Calculated properties

compound, space group, functional, result
orthorhombic Br2CrO2Ti, Pmm2, rVV10, formation energy from the elements -2.0 eV/atom
HfZr2SnO8, I-42m, TASK, computed minimum direct band gap 5.252 eV